Computed values

At the strained cells' stresses (r2SCAN+rVV10) level, cubic Ag₃Ge₅P₆ [I-43m] (temperature: 900, bands: hse06, carriers: holes, doping: 19) shows an AMSET input longitudinal modulus of 133 GPa. According to PBEsol, from the optical spectrum, cubic SrNd₃Te₄ [Pm-3m] (wavelength: 633, thickness: 10) has a Drude plasma frequency of 4.89 eV. According to r2SCAN+D4, orthorhombic SiSe [Cmc2₁] has a shear modulus of 20 GPa and a Young's modulus of 48 GPa. At the perturbation theory (r2SCAN) level, rhombohedral In₆TeO₁₂ [R-3] (temperature: 900, bands: hse06, carriers: electrons, doping: 19) shows an ion-clamped dielectric constant passed to AMSET of 4.3.